DFT results

[RPBE ΔSCF on r2SCAN+rVV10 geometries] Mo(110) slab with a p(2×1) array of O adatoms in threefold-coordinated hollows (½ monolayer), surface Mo atom (bonded to O and 10 Mo, and to C of the adsorbate; 1.1 Å below the adsorbate-free surface's top heavy atom; one of 2 alike) beside the adsorbed product of the step InMe3 → InMe2* + Me*, coverage 0.89 per nm² (remark: its lab check passed, but had no case like this; the product may have lower forms): E_B(Mo 3d5/2) (E_F = 0, calibrated to one experimental line) = 228.06 eV, binding energy offset of the molybdenum 3d5/2 photoemission peak from the substrate's own peak = 0.16 eV